DFT results

At the scalar-relativistic r²SCAN level, an isolated neutral Cr–Ag atom pair (lowest electronic state found) shows an energy of the HOMO with the atoms 0.6 Å apart of -3.16 eV, an energy of the HOMO with the atoms 0.7 Å apart of -4.01 eV, an energy of the HOMO with the atoms 0.8 Å apart of -3.95 eV, an energy of the HOMO with the atoms 0.9 Å apart of -4.31 eV, an energy of the HOMO with the atoms 1 Å apart of -4.33 eV and an energy of the HOMO with the atoms 1.1 Å apart of -4.24 eV.